Computed values

low-density a-InGaZnO<sub>4</sub> (ρ = 4.75 g/cm³), Zn atom (bonded to 4 O; 2.91 Å from the defect) at interstitial H (charge -1; as a hydroxyl; nearest metals Zn at 2.4 Å, In at 2.7 Å, In at 2.8 Å, Zn at 2.9 Å and In at 2.9 Å) / r2SCAN meta-GGA (remark: such values missed their lab check; a learned potential made the glass; metals trap two of the electrons, and in HSE06 such forms are almost never as stable as charge +1; includes a lasting rearrangement of the glass; the sign means little, as η is near 1) / zinc-67 quadrupolar coupling C_Q 31.4 MHz / EFG tensor asymmetry 0.94